{"compound": "Mo", "space_group": "Im-3m", "system": "Si-O pair (Si on Mo's site and interstitial O), 108-site supercell", "method": "RPBE on rescaled r²SCAN geometries", "remark": "not checked against measurements; the interaction reaches far, so further shells and periodic images may matter; only an order of magnitude, with no vibrational entropy", "log10 of the equilibrium association constant K = [XY]/([X][Y]) in dilute solution at 100 °C (pair and free-solute concentrations per host atom)": 11.0, "log10 of the equilibrium association constant K = [XY]/([X][Y]) in dilute solution at 400 °C (pair and free-solute concentrations per host atom)": 6.2}
{"compound": "Ru", "space_group": "P6_3/mmc, no. 194", "system": "W_Ru-H_i pair, 96-site supercell", "method": "PBEsol on rescaled r²SCAN geometries", "remark": "not checked against measurements; only an order of magnitude, with no vibrational entropy", "log10 of the equilibrium association constant K = [XY]/([X][Y]) in dilute solution at 100 °C (pair and free-solute concentrations per host atom)": 1.5, "log10 of the equilibrium association constant K = [XY]/([X][Y]) in dilute solution at 400 °C (pair and free-solute concentrations per host atom)": 1.4}